First-principles data

When tetragonal Cd₃ZnS₄ in I4̄2m, no. 121 is calculated with r2SCAN, the crystallographic density Dx is 4.64 g/cm³, the decomposition energy ΔEd (compound minus competing phases) is 8 meV/atom and the cohesive energy is 2.90 eV/atom. When Na2Mg5Ga3 in I4/mmm is calculated with r2SCAN, the crystallographic density Dx is 2.76 g/cm³, the decomposition energy ΔEd (compound minus competing phases) is 49 meV/atom, the cohesive energy is 2.01 eV/atom and the electronic DOS g(EF) is 0.30 per eV per atom. When tetragonal AgZn₂GaSe₄ in I4̄2m, no. 121 is calculated with r²SCAN+rVV10, the crystallographic density Dx is 5.53 g/cm³, the decomposition energy ΔEd (compound minus competing phases) is 9 meV/atom and the cohesive energy is 3.21 eV/atom. We ran r²SCAN+D4 on SbTe2 in P-3m1 and found that its crystallographic density Dx is 6.49 g/cm³, its decomposition energy ΔEd (compound minus competing phases) is 68 meV/atom and its electronic DOS g(EF) is 0.68 per eV per atom. When 9R lithium metal is calculated with rev-vdW-DF2, the crystallographic density Dx is 0.57 g/cm³, the decomposition energy ΔEd (compound minus competing phases) is -1 meV/atom and the electronic DOS g(EF) is 0.51 per eV per atom. Measurements on Li (Im-3m) find a density of 0.53 g/cm³. We ran r²SCAN+rVV10 on sulvanite copper niobium sulfide and found that its crystallographic density Dx is 4.25 g/cm³, its decomposition energy ΔEd (compound minus competing phases) is -28 meV/atom and its cohesive energy is 4.62 eV/atom. We ran r²SCAN+U on monoclinic ZnFeF₄ in P2/c, no. 13 and found that its crystallographic density Dx is 4.64 g/cm³ and its decomposition energy ΔEd (compound minus competing phases) is 15 meV/atom. We ran r2SCAN on AgHg6F12 in R-3 and found that its crystallographic density Dx is 8.48 g/cm³, its decomposition energy ΔEd (compound minus competing phases) is 49 meV/atom, its cohesive energy is 2.34 eV/atom and its electronic DOS g(EF) is 0.07 per eV per atom. We ran r²SCAN+rVV10 on AuIn5Se4S4 in Cmm2 and found that its crystallographic density Dx is 5.45 g/cm³, its decomposition energy ΔEd (compound minus competing phases) is 48 meV/atom and its cohesive energy is 3.46 eV/atom. We ran r²SCAN+rVV10 on orthorhombic MgTi₂O₄ in Cmcm, no. 63 and found that its crystallographic density Dx is 4.51 g/cm³, its decomposition energy ΔEd (compound minus competing phases) is 51 meV/atom, its cohesive energy is 6.42 eV/atom and its electronic DOS g(EF) is 0.33 per eV per atom. Measurements on MgTi2O4 (spinel, Fd-3m) find a density of 4.05 g/cm³ (pycnometry). We ran PBEsol on monoclinic Sc₈C₂N₃ in C2/m, no. 12 and found that its crystallographic density Dx is 3.75 g/cm³, its decomposition energy ΔEd (compound minus competing phases) is 130 meV/atom and its electronic DOS g(EF) is 0.96 per eV per atom. We ran r²SCAN+rVV10 on PrScO3 in Pnma and found that its crystallographic density Dx is 5.96 g/cm³ and its decomposition energy ΔEd (compound minus competing phases) is -70 meV/atom. In the lab, it shows a density of 5.965 g/cm³ (perovskite, from unit-cell volume). We ran r2SCAN on triclinic BaCa₂Si₃O₉ in P1̄, no. 2 and found that its crystallographic density Dx is 3.71 g/cm³, its decomposition energy ΔEd (compound minus competing phases) is -8 meV/atom and its cohesive energy is 6.33 eV/atom. Measurements on it find a density of 3.67 g/cm³ (walstromite, natural, specific gravity). We ran r²SCAN+rVV10 on monoclinic KTlGeS₃ in C2/m, no. 12 and found that its crystallographic density Dx is 4.21 g/cm³, its decomposition energy ΔEd (compound minus competing phases) is 0 meV/atom and its cohesive energy is 3.57 eV/atom. When orthorhombic Y₆AlSi₂ in Immm, no. 71 is calculated with r2SCAN, the crystallographic density Dx is 4.36 g/cm³, the decomposition energy ΔEd (compound minus competing phases) is 7 meV/atom, the cohesive energy is 4.77 eV/atom and the electronic DOS g(EF) is 0.61 per eV per atom. We ran HSE06+D3 on trigonal Bi₄Te in P3̄m1, no. 164 and found that its crystallographic density Dx is 9.75 g/cm³ and its decomposition energy ΔEd (compound minus competing phases) is 1 meV/atom. When rhombohedral Sc₂BiSe in R3̄m, no. 166 is calculated with r²SCAN+rVV10, the crystallographic density Dx is 6.75 g/cm³, the decomposition energy ΔEd (compound minus competing phases) is 47 meV/atom, the cohesive energy is 4.73 eV/atom and the electronic DOS g(EF) is 0.51 per eV per atom. When monoclinic Nb₂NiAs in P2₁/m, no. 11 is calculated with r2SCAN, the crystallographic density Dx is 8.63 g/cm³, the decomposition energy ΔEd (compound minus competing phases) is 3 meV/atom, the cohesive energy is 5.62 eV/atom and the electronic DOS g(EF) is 0.58 per eV per atom. When ZnCo3Fe8O16 in P1 is calculated with r²SCAN+U, the crystallographic density Dx is 5.27 g/cm³ and the decomposition energy ΔEd (compound minus competing phases) is 2 meV/atom. We ran r2SCAN on orthorhombic Hf₃Cu₄Ga₄ in Immm, no. 71 and found that its crystallographic density Dx is 10.49 g/cm³, its decomposition energy ΔEd (compound minus competing phases) is 4 meV/atom, its cohesive energy is 4.61 eV/atom and its electronic DOS g(EF) is 0.29 per eV per atom. We ran r2SCAN on cubic magnesium dodecaboride in Fm3̄m, no. 225 and found that its crystallographic density Dx is 2.50 g/cm³, its decomposition energy ΔEd (compound minus competing phases) is 90 meV/atom and its cohesive energy is 5.86 eV/atom. When MgB12 (phase not stated) is measured, the density is 2.46 g/cm³ (293 K). We ran r²SCAN+U on tetragonal ZnMnSnO₄ in P4₁22, no. 91 and found that its crystallographic density Dx is 5.97 g/cm³ and its decomposition energy ΔEd (compound minus competing phases) is 11 meV/atom. When tetragonal SrIr₄Ge₂ in P4₂/mnm, no. 136 is calculated with r2SCAN, the crystallographic density Dx is 13.98 g/cm³, the decomposition energy ΔEd (compound minus competing phases) is 69 meV/atom, the cohesive energy is 5.88 eV/atom and the electronic DOS g(EF) is 0.32 per eV per atom. We ran r2SCAN on monoclinic MgHg₂Te₃ in Cc, no. 9 and found that its crystallographic density Dx is 6.41 g/cm³, its decomposition energy ΔEd (compound minus competing phases) is 13 meV/atom and its cohesive energy is 2.05 eV/atom. We ran r²SCAN+rVV10 on zinc-blende CdSe in F-43m and found that its crystallographic density Dx is 5.59 g/cm³, its decomposition energy ΔEd (compound minus competing phases) is -379 meV/atom and its cohesive energy is 2.73 eV/atom. In the lab, it shows a density of 5.7 g/cm³ (zincblende, 300 K). In the lab, CdSe (P63mc) shows a cohesive energy of 484 kJ/mol (heats of formation). When CaCdGe in P-62m is calculated with rev-vdW-DF2, the crystallographic density Dx is 5.46 g/cm³, the decomposition energy ΔEd (compound minus competing phases) is -54 meV/atom and the electronic DOS g(EF) is 0.11 per eV per atom. When TiSe in Pnma is calculated with r2SCAN, the crystallographic density Dx is 5.98 g/cm³, the decomposition energy ΔEd (compound minus competing phases) is 13 meV/atom, the cohesive energy is 4.87 eV/atom and the electronic DOS g(EF) is 0.24 per eV per atom. We ran r2SCAN on tetragonal Ni₆AlSi in P4/mmm, no. 123 and found that its crystallographic density Dx is 7.93 g/cm³, its decomposition energy ΔEd (compound minus competing phases) is -1 meV/atom, its cohesive energy is 4.94 eV/atom and its electronic DOS g(EF) is 0.65 per eV per atom. We ran r2SCAN on rhombohedral Ce₂Co₁₅Ni₂ in R3̄m, no. 166 and found that its crystallographic density Dx is 8.77 g/cm³, its decomposition energy ΔEd (compound minus competing phases) is 34 meV/atom, its cohesive energy is 4.69 eV/atom and its electronic DOS g(EF) is 1.09 per eV per atom. We ran r2SCAN on stannite-type Cu₂ZnSiTe₄ and found that its crystallographic density Dx is 5.71 g/cm³, its decomposition energy ΔEd (compound minus competing phases) is 12 meV/atom and its cohesive energy is 3.10 eV/atom. Experiment gives it a density of 5.77 g/cm³ (stannite, 300 K, X-ray). We ran r²SCAN+U on monoclinic Ba₂Cu(AsO₄)₂ in C2/m, no. 12 and found that its crystallographic density Dx is 4.56 g/cm³ and its decomposition energy ΔEd (compound minus competing phases) is 3 meV/atom. We ran r2SCAN on Ba3Sc4O9 in R-3 and found that its crystallographic density Dx is 5.30 g/cm³, its decomposition energy ΔEd (compound minus competing phases) is -15 meV/atom and its cohesive energy is 6.51 eV/atom.